Calculated properties

| Formula | Symmetry | Case | Theory | Remark | Isotropic hyperfine parameter a(⁶⁹Ga) [MHz] | b(⁶⁹Ga) (axial hf term, A∥ = a + 2b) [MHz] |
|---|---|---|---|---|---|---|
| α-GaN | - | interstitial molybdenum, charge +3, spin 3/2, about Cs symmetry, nucleus: Ga with 4 N at 1.94 to 1.96 Å, 3.89 Å from the atom with the most spin | r²SCAN on HSE06 geometries | the isotropic part lacks core polarization; in a test radical the isotropic part was over 25% off the all-electron value | 16.5 | 1.62 |
| beta-Ga2O3 | C2/m | carbon substituting for oxygen adjacent to beryllium substituting for gallium, charge 0, spin 1/2, on the Ga site with 4 O at a mean 1.84 Å and the O site with 3 Ga at a mean 1.87 Å, about C1 symmetry, nucleus: Ga with 4 O at 1.92 to 2.19 Å and 1 C at 1.99 Å, 1.99 Å from the atom with the most spin | PBEsol on HSE06 geometries | this charge is never the stable one; the isotropic part lacks core polarization | -57.0 | 5.51 |
| zinc-blende GaP | F-43m | Hf on Ga's site, charge 0, spin 1/2, about D2 symmetry, nucleus: Ga with 4 P at 2.35 to 2.36 Å, 7.74 Å from the atom with the most spin, mean of 4 alike | HSE06 | the isotropic part lacks core polarization | 9.45 | 0.38 |
| zinc-blende GaAs | - | tin substituting for gallium adjacent to an arsenic-on-gallium antisite, charge 0, spin 1/2, about Cs symmetry, nucleus: Ga with 4 As at 2.45 to 2.46 Å, 8.1 Å from the atom with the most spin, mean of 2 alike | HSE06 | the isotropic part lacks core polarization | 42.8 | 0.85 |